Computed values

Crystal  Symmetry  Case  Functional  Remark  Result
monoclinic Pb4SnS4Se  C2/m  neutral vacant Pb site (Va_Pb) (next to 6 S), 30-atom cell, from the pure elements  LDA  doubtful: it includes the strain energy of another functional's geometry  E_form 2.1 eV
monoclinic BaTiV2O8(110) slab  C2/m  4.7 Å film  r²SCAN  -  E_vac − E_VBM 7.9 eV